Calculated properties

DFT-r2SCAN predicts that trigonal InAu2Mg3 in P-3m1 has a V/N of 18.9 Å³/atom.
r2SCAN+U predicts that rhombohedral VSc3O6 in R-3 has a V/N of 11.5 Å³/atom.